According to DFT (PBEsol), diffusion of the pair of substitutional Co and a vacancy on Si sites along the (131) twin boundary in C54 TiSi2 (with a the shortest axis and c the longest) (remark: not checked against measurements) has a segregation energy relative to the same defect in bulk TiSi2 (negative = favourable) of -2.21 eV.
According to RPBE, diffusion of the interstitial N along the coherent interface of C54 TiSi2(001) with O-terminated α-quartz SiO2(0001) (matched at 1:1 surface cells, rotated by 0.1°, SiO2 strained by -2.9% and -3.4%, with a the shortest axis and c the longest) (remark: the same calculation in r2SCAN missed its lab check; an idealized interface) has a segregation energy relative to the same defect in bulk TiSi2 (negative = favourable) of -2.26 eV.
At the DFT (PBEsol) level, diffusion of the pair of substitutional S and a vacancy on Si sites along the coincidence interface of C54 TiSi2(001) with N-terminated wurtzite AlN(000-1) (matched at 4:9 surface cells, rotated by 0.1°, AlN strained by 2.5% and 1.9%, with a the shortest axis and c the longest) (remark: the same calculation in r2SCAN missed its lab check; an idealized interface) shows a segregation energy relative to the same defect in bulk TiSi2 (negative = favourable) of -2.07 eV.